Computed values

At the TM level, substitutional yttrium on the ruthenium site in orthorhombic RuB2 (1 out of 8) shows an electronic density of states near the Fermi level (within about 0.4 eV) of 0.299 states/eV per atom. At the optB88-vdW level, Ca3Zn9In2Ga in Fmm2, no. 42 shows an electronic density of states near the Fermi level (within about 0.4 eV) of 0.413 states/eV per atom. According to r²SCAN+SOC, a neutral vacancy on the germanium sublattice (5-fold site) in LaAu2Ge2 in P4/nmm, no. 129 (supercell of 30 atoms) has an electronic density of states near the Fermi level (within about 0.4 eV) of 0.391 states/eV per atom. At the r²SCAN+SOC level, neutral antisite palladium on the copper sublattice in PdCuSn4 in Fmmm, no. 69 (supercell of 24 atoms) shows an electronic density of states near the Fermi level (within about 0.4 eV) of 0.395 states/eV per atom.